We ran GGA-PBEsol on Sr<sub>5</sub>MgO<sub>6</sub> (C2/m, monoclinic) (+1% biaxial strain parallel to (100)) and found that its lowest Γ-point phonon frequency excluding acoustic modes (imaginary reported as negative) is -91.69 1/cm, its direction-averaged optical dielectric constant is 3.883 and its directionally averaged long-wavelength refractive index is 1.970.
When CaYS<sub>2</sub> (P4/mmm, tetragonal) is calculated with vdW-DF3-opt2, the lowest Γ-point phonon frequency excluding acoustic modes (imaginary reported as negative) is 120.4 1/cm.